Task: estimate the transition-state theory on rev-vdW-DF2//r²SCAN+rVV10 result for the etch step (*Ge)GeH2Cl + H(g) → *Ge• + GeH3Cl(g) (H• breaking the last Ge-Ge back bond) on Ge(111), with one H on each top Ge atom (1.25 nm² cell) (remark: r2SCAN+rVV10 missed its lab check on barriers; semilocal DFT tends to lower or remove radicals' barriers).
Answer: log10 of the reaction rate per free site (s⁻¹) from the gas at 1 Torr and 25 °C 5.5, log10 of the reaction rate per free site (s⁻¹) from the gas at 1 Torr and 250 °C 5.4 and log10 of the reaction rate per free site (s⁻¹) from the gas at 1 Torr and 600 °C 5.3

Task: estimate the transition-state theory on RPBE//r²SCAN+rVV10 result for the etch step CH2F2(g) → CH2F (on 1 Al and 1 O) + F (on 1 Al) (CH2F2 breaking its C-F bond) on clean a-Al2O3 surface (1.11 nm² cell) (remark: not checked against measurements; one patch of a glass that a learned potential made).
Answer: log10 of the reaction rate per free site in s⁻¹ from the gas phase at 1 Torr and 25 °C -9.3, log10 of the reaction rate per free site in s⁻¹ from the gas phase at 1 Torr and 250 °C -4.6, log10 of the reaction rate per free site in s⁻¹ from the gas phase at 1 Torr and 600 °C -1.8, common logarithm of the rate coefficient in s⁻¹ for crossing the barrier from the adsorbed state at 25 °C -1.1 and common logarithm of the rate coefficient in s⁻¹ for crossing the barrier from the adsorbed state at 250 °C 4.8

Q: What does transition-state theory on RPBE//r²SCAN+rVV10 give for the etch step *NH + HI(g) → I (on 1 Al) + *NH-H (HI splitting its H-I bond) on AlN(10-10), with one F on each top Al and one H on each top N (0.93 nm² cell) (remark: not checked against measurements)?
A: The log10 of the reaction rate per free site in s⁻¹ from the gas phase at 1 Torr and 25 °C is -45.3, the log10 of the reaction rate per free site in s⁻¹ from the gas phase at 1 Torr and 250 °C is -25.0 and the log10 of the reaction rate per free site in s⁻¹ from the gas phase at 1 Torr and 600 °C is -14.1.

Q: What does transition-state theory on r²SCAN+rVV10 give for the etch step CHF3(g) → CHF2 (on 1 O and 1 Ru) + F (on 1 Ru) (CHF3 breaking its C-F bond) on bare RuO2(110) (1.18 nm² cell) (remark: not checked against measurements; r2SCAN+rVV10's magnetism here may be an artefact)?
A: The log10 of the reaction rate per free site (s⁻¹) from the gas at 1 Torr and 250 °C is -7.0, the log10 of the reaction rate per free site (s⁻¹) from the gas at 1 Torr and 600 °C is -3.5, the log10 of the unimolecular rate constant in s⁻¹ at 25 °C, adsorbed state to transition state is -14.3, the log10 of the unimolecular rate constant in s⁻¹ at 250 °C, adsorbed state to transition state is -2.8 and the log10 of the unimolecular rate constant in s⁻¹ at 600 °C, adsorbed state to transition state is 3.4.

Task: estimate the transition-state theory on HSE06-D3(BJ)//r²SCAN+rVV10 result for the reaction N-SiHCl2* + NH2 → N-SiCl2* + NH3 (hydrogen abstraction by a radical; following N-H* + SiHCl3 → N-SiHCl2* + HCl; the grafted Si is bonded to one NH of the surface) on β-Si3N4(0001) (NH2: 6.0/nm², NH: 6.0/nm²) (1.50 nm² cell) (remark: not checked against measurements).
Answer: log10 of the reaction rate per free site (s⁻¹) from the gas phase at 1 Torr and 100 °C 4.5, log10 of the reaction rate per free site (s⁻¹) from the gas phase at 1 Torr and 200 °C 4.3, log10 of the reaction rate per free site (s⁻¹) from the gas phase at 1 Torr and 300 °C 4.1, log10 of the reaction rate per free site (s⁻¹) from the gas phase at 1 Torr and 400 °C 4.1, common logarithm of the rate coefficient in s⁻¹ for reaction from the adsorbed state at T = 100 °C 10.6 and common logarithm of the rate coefficient in s⁻¹ for reaction from the adsorbed state at T = 200 °C 10.8

Q: What does transition-state theory on HSE06-D3(BJ)//r²SCAN+rVV10 give for the reaction O-Fe(acac)2* + H2O → O-Fe(OH)(acac)* + Hacac (co-reactant's ligand exchange; following O-H* + Fe(acac)3 → O-Fe(acac)2* + Hacac; the grafted Fe is bonded to one O of the surface) on OH-terminated α-cristobalite SiO2(101), 4.9 single SiOH/nm² (1.63 nm² cell) (remark: r2SCAN+rVV10 missed its lab check on barriers; a higher saddle may lie on the way; a lower path may exist; the products lie above the transition state)?
A: The log10 of the reaction rate per free site in s⁻¹ from the gas at 1 Torr and 100 °C is -0.5, the log10 of the reaction rate per free site in s⁻¹ from the gas at 1 Torr and 200 °C is -0.2, the log10 of the reaction rate per free site in s⁻¹ from the gas at 1 Torr and 300 °C is 0.1, the log10 of the reaction rate per free site in s⁻¹ from the gas at 1 Torr and 400 °C is 0.2, the log10 of the rate coefficient in s⁻¹ for crossing the barrier out of the adsorbed state at 100 °C is 0.9 and the log10 of the rate coefficient in s⁻¹ for crossing the barrier out of the adsorbed state at 200 °C is 3.4.

Q: What does transition-state theory on rev-vdW-DF2//r²SCAN+rVV10 give for the etch step HF(g) → F (on 1 In) + H (on 1 As) (HF splitting its H-F bond, starting over In and As) on bare InAs(110) (1.57 nm² cell) (remark: not checked against measurements)?
A: The log10 of the reaction rate per free site in s⁻¹ from the gas phase at 1 Torr and 250 °C is 4.7, the log10 of the reaction rate per free site in s⁻¹ from the gas phase at 1 Torr and 600 °C is 4.1, the common logarithm of the rate coefficient in s⁻¹ for crossing the barrier from the adsorbed state at 25 °C is 7.9, the common logarithm of the rate coefficient in s⁻¹ for crossing the barrier from the adsorbed state at 250 °C is 9.8 and the common logarithm of the rate coefficient in s⁻¹ for crossing the barrier from the adsorbed state at 600 °C is 10.9.

Q: What does transition-state theory on RPBE//r²SCAN+rVV10 give for the reaction Si2H6(g) → SiH3* + SiH3* (dissociative adsorption; SiH3 goes to the In atom and SiH3 to the P atom) at two top atoms that face each other across a trough (bare In and bare P) on clean (110) surface of InP (1.47 nm² cell) (remark: r2SCAN+rVV10 missed its lab check on barriers)?
A: The log10 of the reaction rate per free site (s⁻¹) from the gas phase at 1 Torr and 400 °C is -7.5, the log10 of the reaction rate per free site (s⁻¹) from the gas phase at 1 Torr and 550 °C is -5.8 and the log10 of the reaction rate per free site (s⁻¹) from the gas phase at 1 Torr and 700 °C is -4.6.

Task: estimate the transition-state theory on HSE06-D3(BJ)//r²SCAN+rVV10 with a CCSD(T) cluster correction result for the reaction O-H* + Si2Cl6 → O-Si(SiCl3)Cl2* + HCl (first ligand exchange; SiCl3 = trichlorosilyl) on Si(100)-(2×1):OH,H (1 OH + 1 H per dimer, all OH on one side of the row) (1.18 nm² cell) (remark: r2SCAN+rVV10 missed its lab check on barriers; a higher saddle may lie on the way; a lower path may exist).
Answer: log10 of the reaction rate per free site (s⁻¹) from the gas phase at 1 Torr and 100 °C 0.3, log10 of the reaction rate per free site (s⁻¹) from the gas phase at 1 Torr and 200 °C 0.0, log10 of the reaction rate per free site (s⁻¹) from the gas phase at 1 Torr and 300 °C -0.1, log10 of the reaction rate per free site (s⁻¹) from the gas phase at 1 Torr and 400 °C -0.2, common logarithm of the rate coefficient in s⁻¹ for reaction from the adsorbed state at T = 100 °C 4.7 and common logarithm of the rate coefficient in s⁻¹ for reaction from the adsorbed state at T = 200 °C 6.2

Task: estimate the transition-state theory on HSE06-D3(BJ)//r²SCAN+rVV10 result for the etch step NF3(g) → 3 F (each on 1 Ga) + N (on 1 N), which frees N2, with the surface's Ga-N formed, and Ga-N and Ga-N parted (NF3 breaking its N-F bond) on bare GaN(10-10) (0.99 nm² cell) (remark: not checked against measurements).
Answer: log10 of the reaction rate per free site in s⁻¹ from the gas phase at 1 Torr and 25 °C 0.2, log10 of the reaction rate per free site in s⁻¹ from the gas phase at 1 Torr and 250 °C 1.1, log10 of the reaction rate per free site in s⁻¹ from the gas phase at 1 Torr and 600 °C 1.9, common logarithm of the rate coefficient in s⁻¹ for crossing the barrier from the adsorbed state at 25 °C 6.7, common logarithm of the rate coefficient in s⁻¹ for crossing the barrier from the adsorbed state at 250 °C 9.4 and common logarithm of the rate coefficient in s⁻¹ for crossing the barrier from the adsorbed state at 600 °C 11.0

Task: estimate the transition-state theory on r²SCAN+rVV10 result for the reaction Bi(CH3)3(g) → Bi(CH3)2* + CH3* (dissociative adsorption; Bi(CH3)2 goes to the As atom and CH3 to the Ga atom) at two bonded surface atoms (bare Ga and bare As) on bare GaAs(110) surface (1.35 nm² cell) (remark: this method missed its lab check on barriers).
Answer: log10 of the reaction rate per free site in s⁻¹ from the gas at 1 Torr and 400 °C -2.3, log10 of the reaction rate per free site in s⁻¹ from the gas at 1 Torr and 550 °C -1.8, log10 of the reaction rate per free site in s⁻¹ from the gas at 1 Torr and 700 °C -1.4, log10 of the rate coefficient in s⁻¹ for crossing the barrier out of the adsorbed state at 400 °C 3.7, log10 of the rate coefficient in s⁻¹ for crossing the barrier out of the adsorbed state at 550 °C 5.3 and log10 of the rate coefficient in s⁻¹ for crossing the barrier out of the adsorbed state at 700 °C 6.4

Task: estimate the transition-state theory on rev-vdW-DF2//r²SCAN+rVV10 result for the reaction H2O(g) → OH* + H* (dissociative adsorption) at the two atoms of one dimer (bare C and bare C) on diamond(001) (2×1), H-covered apart from the site (1.01 nm² cell) (remark: r2SCAN+rVV10 missed its lab check on barriers).
Answer: log10 of the reaction rate per free site in s⁻¹ from the gas at 1 Torr and 700 °C -0.8, log10 of the reaction rate per free site in s⁻¹ from the gas at 1 Torr and 900 °C -0.2, log10 of the reaction rate per free site in s⁻¹ from the gas at 1 Torr and 1100 °C 0.2 and log10 of the rate coefficient in s⁻¹ for crossing the barrier out of the adsorbed state at 700 °C 6.4